Calculated properties

compound & space group & method & calculated excess of the least direct gap over the band gap in mBJ [eV] \\
\hline
NaMnSb & P4/nmm & mBJ & 0.52 \\
PdIBr & #14 & mBJ & 0.05 \\